Computed values

r²SCAN+rVV10 predicts that trigonal Er2H2IBr3 (P3m1) has a mh* (ab plane) of 1.2 mₑ. r²SCAN predicts that Be3(AsO4)2·2H2O (C2/c) has a hole mass along the b-axis of 2.0 mₑ, a hole effective mass at 6° from the c* axis of 4.5 mₑ and a hole effective mass at 6° from the a axis of 17 mₑ. r²SCAN gives orthorhombic Pt7Ag5 (Pmm2) a mean atomic volume of 15.9 Å3/atom. r²SCAN gives YScO2(O2) (Cm) an EFG tensor eigenvalue Vzz for Y of -1.35 ×10²¹ V/m², an EFG asymmetry (Y) of 0.03, an EFG tensor eigenvalue Vzz for Sc of -1.13 ×10²¹ V/m², an EFG asymmetry (Sc) of 0.22, a Sc quadrupolar coupling constant CQ (absolute value) of 6.00 MHz and a highest NQR transition frequency for Sc of 1.28 MHz. HSE06 gives double perovskite Ba2MnReO6 a computed minimum direct band gap of 1.20 eV. r²SCAN predicts that cubic K4MgNp3O12 (Im-3m) has a dNN(Np–O) of 1.96 Å, a dNN(Mg–O) of 2.24 Å and a dNN(K–O) of 2.97 Å. r²SCAN gives monoclinic SbP3O9 (Cc) an effective mass of electrons of 1.40 mₑ. r²SCAN predicts that rhombohedral LaAu4Zn2Al (R-3m) has a Zn quadrupolar coupling constant CQ (absolute value) of 9.04 MHz, a highest NQR transition frequency for Zn of 2.71 MHz, an EFG tensor eigenvalue Vzz for Al of 0.64 ×10²¹ V/m², an EFG asymmetry (Al) of 0.00, an Al quadrupolar coupling constant CQ (absolute value) of 2.28 MHz and a highest NQR transition frequency for Al of 0.683 MHz.